Simulation summary

Q: What does HSE06//r2SCAN+rVV10 give for the reaction 1/2 I2(g) → I(surface) on I-covered Ge(100) at 4.7 I atoms/nm², starting from the clean p(2×2) buckled-dimer surface (1.28 nm^2 surface supercell) (remark: r2SCAN+rVV10 missed its lab check on metals)?
A: The integral reaction energy at this coverage, averaged from zero coverage is -1.41 eV and the mean differential reaction energy over the coverage step from 3.1 per nm² to this coverage is -1.30 eV.

Task: estimate the HSE06//r2SCAN+rVV10 result for the reaction Br(surface) + 1/2 F2(g) → F(surface) + 1/2 Br2(g) on Si(100)-(2×1):Br (one Br on each dimer atom) with 3.4 Br per nm² replaced by F (1.18 nm^2 surface supercell) (remark: r2SCAN+rVV10 missed its lab check on metals).
Answer: integral reaction energy at this coverage, averaged from zero coverage -2.57 eV

Q: What does HSE06//r2SCAN+rVV10 give for the reaction HCl(g) → HCl(surface, split or whole) on 4H-SiC(000$\bar{1}$) terminated by one H per top-layer C atom, after adsorption of 4.1 HCl nm⁻² (0.98 nm^2 surface supercell) (remark: r2SCAN+rVV10 missed its lab check on metals; a rebuilt layer, which a real surface needn't reach; on the hexagonally stacked one of this polytype's two terraces)?
A: The integral reaction energy at this coverage, averaged from zero coverage is -0.41 eV and the mean differential reaction energy over the coverage step from 3.1 per nm² to this coverage is -0.20 eV.

Task: estimate the RPBE//r2SCAN+rVV10 result for the reaction F(g) → F(surface) on niobium (110) surface, bare before adsorption, with 1.1 × 10¹⁴ F atoms/cm² adsorbed (0.92 nm^2 surface supercell) (remark: r2SCAN+rVV10 missed its lab check).
Answer: integral reaction energy at this coverage, averaged from zero coverage -5.29 eV

Q: What does rev-vdW-DF2//r2SCAN+rVV10 give for the reaction 1/2 Cl2(g) → Cl(surface) on palladium (100) surface, bare before adsorption, with 13.2 × 10¹⁴ Cl atoms/cm² adsorbed (1.21 nm^2 surface supercell) (remark: r2SCAN+rVV10 missed its lab check; a rebuilt layer, which a real surface needn't reach; its electronic state is in doubt; r2SCAN+rVV10's magnetism here may be an artefact)?
A: The integral reaction energy at this coverage, averaged from zero coverage is -1.25 eV and the mean differential reaction energy over the coverage step from 9.9 per nm² to this coverage is -0.81 eV.

Task: estimate the r2SCAN+rVV10 result for the reaction O(surface) + 1/2 S2(g) → S(surface) + 1/2 O2(g) on rearranged form of bare monoclinic ZrO2(001), after replacing 2.8 O per nm² by S (1.07 nm² cell) (remark: not checked against measurements).
Answer: integral reaction energy at this coverage, averaged from zero coverage 1.37 eV

Task: estimate the RPBE//r2SCAN+rVV10 result for the reaction 1/2 O2(g) → O(surface) on gold (111) surface, bare before adsorption, with 3.4 × 10¹⁴ O atoms/cm² adsorbed (0.87 nm^2 surface supercell) (remark: r2SCAN+rVV10 missed its lab check; a rebuilt layer, which a real surface needn't reach).
Answer: integral reaction energy at this coverage, averaged from zero coverage 0.26 eV and mean differential reaction energy over the coverage step from 1.1 per nm² to this coverage 0.19 eV

Task: estimate the r2SCAN+rVV10 result for the reaction HBr(g) → Br(surface) + 1/2 H2(g) on tungsten (110) surface, bare before adsorption, with 7.1 × 10¹⁴ Br atoms/cm² adsorbed (0.85 nm^2 surface supercell) (remark: this method missed its lab check).
Answer: integral reaction energy at this coverage, averaged from zero coverage -2.16 eV

Task: estimate the RPBE//r2SCAN+rVV10 result for the reaction 1/2 S2(g) → S(surface) on molybdenum (211) surface, bare before adsorption, with 4.1 × 10¹⁴ S atoms/cm² adsorbed (0.97 nm^2 surface supercell) (remark: r2SCAN+rVV10 missed its lab check; r2SCAN+rVV10's magnetism here may be an artefact).
Answer: integral reaction energy at this coverage, averaged from zero coverage -3.10 eV and mean differential reaction energy over the coverage step from 2.1 per nm² to this coverage -3.13 eV

Task: estimate the RPBE//r2SCAN+rVV10 result for the reaction HCl(g) → HCl(surface, split or whole) on hydroxylated α-Al2O3(1-102), with 4.1 terminal OH and 4.1 bridging OH per nm², after adsorbing 0.8 HCl per nm² (1.22 nm^2 surface supercell) (remark: not checked against measurements; the starting surface has a lower form).
Answer: integral reaction energy at this coverage, averaged from zero coverage -1.42 eV